First-principles data

tetragonal perovskite BaO3Ti, oxygen-site chlorine (Cl_O), at the 1b Wyckoff position with 2 Ti nearest neighbours, average distance 2.05 Å | r²SCAN (remark: the perfect host is probably unstable at 0 K) | shortest Cl–Ti separation, defect charge +1 2.37 Å | magnitude of the Cl displacement from its lattice site for defect charge +1 0.07 Å
rutile TiO2 (P42/mnm), interstitial Cl | HSE06 (remark: the guest may have taken a host atom's site) | shortest Cl–Ti separation, defect charge +1 2.31 Å | shortest Cl–Ti separation, defect charge -1 2.33 Å